Formula	Space group	System	Functional	Result
ordered Cd0.5Zn0.5Se	No. 156	-	DFT-PBEsol	lowest optical phonon at the zone centre (negative if imaginary) 23.44 cm⁻¹; mean lattice thermal conductivity at 300 K 4.204 W/(m K); lattice thermal conductivity across the c axis at 300 K 4.593 W/(m K); mean lattice thermal conductivity at 300 K with a single isotope of each element 4.306 W/(m K)
Ga3PSb2	No. 156	+1.5% shear strain between [0001] and [11-20]	DFT-PBEsol	lowest optical phonon at the zone centre (negative if imaginary) 39.99 cm⁻¹
Mg3BeS2Se2	No. 160	-	DFT-PBEsol	lowest optical phonon at the zone centre (negative if imaginary) 32.34 cm⁻¹; mean electronic relative permittivity 4.782; long-wavelength refractive index (mean over directions) 2.187; birefringence (extraordinary less ordinary index) -0.022
ScBiS2	No. 15	-	DFT (LDA)	lowest optical phonon at the zone centre (negative if imaginary) 41.67 cm⁻¹
TiNiCuSi2	No. 119	on the lattice of ZrNiCuSi2	SevenNet-0 (machine-learned potential)	lowest optical phonon at the zone centre (negative if imaginary) 69.29 cm⁻¹
TaNbGe	No. 69	-	SevenNet-l3i5 (machine-learned potential)	lowest optical phonon at the zone centre (negative if imaginary) 83.61 cm⁻¹
ordered Mg0.25Hg0.75S	No. 12	-	LC-ωPBE	lowest optical phonon at the zone centre (negative if imaginary) -126.7 cm⁻¹
zirconium monogermanide	No. 63	+3% biaxial strain in the (001) plane	DFT (LDA)	lowest optical phonon at the zone centre (negative if imaginary) 87.59 cm⁻¹